DFT results

Task: estimate the r2SCAN result for an O atom (bonded to 1 In and 3 Zn; 2.86 Å from the defect) at interstitial H (charge -1; as a hydroxyl; nearest metals Zn at 2.3 Å, Zn at 2.3 Å, Zn at 2.5 Å, Zn at 2.5 Å and In at 2.6 Å) in amorphous indium-zinc oxide (1:5 In:Zn) (remark: not checked against measurements; a learned potential made the glass; it may ionize in a larger cell; metals trap two of the electrons, and in HSE06 such forms are almost never as stable as charge +1; without the cell's charged background, about 0.2 eV higher per unit of positive charge; with the core hole its sign may differ).
Answer: initial-state O 1s binding energy relative to the average for oxygen in the defect-free film -0.17 eV and initial-state ΔBE(O 1s) vs. the same atom without the defect -0.20 eV

Q: What does r2SCAN give for an O atom (bonded to 3 Zn; to 4 Zn without the defect; 3.69 Å from the defect) at an O vacancy (charge 0; the missing O was bonded to 1 Ga and 2 Zn; nearest metals Zn at 1.6 Å, Zn at 1.6 Å, Ga at 1.6 Å, Zn at 3.3 Å and Zn at 3.4 Å) in amorphous gallium-zinc oxide (1:2 Ga:Zn) (remark: not checked against measurements; a learned potential made the glass; with the core hole its sign may differ)?
A: The initial-state O 1s binding energy relative to the average for oxygen in the defect-free film is -0.94 eV and the initial-state ΔBE(O 1s) vs. the same atom without the defect is -0.51 eV.

Task: estimate the r2SCAN result for an O atom (bonded to 2 In and 1 Ga; 3.50 Å from the defect) at interstitial H (charge +1; as a hydroxyl; nearest metals In at 2.5 Å, In at 2.5 Å, In at 2.7 Å, Zn at 3.0 Å and In at 3.3 Å) in amorphous indium gallium zinc oxide with an atomic ratio of In:Ga:Zn = 2:1:2 (remark: not checked against measurements; a learned potential made the glass; without the cell's charged background, about 0.2 eV higher per unit of positive charge; with the core hole its sign may differ).
Answer: initial-state O 1s binding energy relative to the average for oxygen in the defect-free film 0.44 eV and initial-state ΔBE(O 1s) vs. the same atom without the defect -0.08 eV

Q: What does r2SCAN give for an O atom (bonded to 1 In and 2 Ga; 2.74 Å from the defect) at an O vacancy holding one H (charge +1; as H on metal; the missing O was bonded to 1 In and 2 Ga; nearest metals Ga at 1.9 Å, Ga at 2.1 Å, In at 2.2 Å, Ga at 3.6 Å and Ga at 3.6 Å) in amorphous In-Ga oxide (In:Ga = 1:5) (remark: not checked against measurements; a learned potential made the glass; without the cell's charged background, about 0.2 eV higher per unit of positive charge; with the core hole its sign may differ)?
A: The initial-state O 1s binding energy relative to the average for oxygen in the defect-free film is 0.27 eV and the initial-state ΔBE(O 1s) vs. the same atom without the defect is 0.17 eV.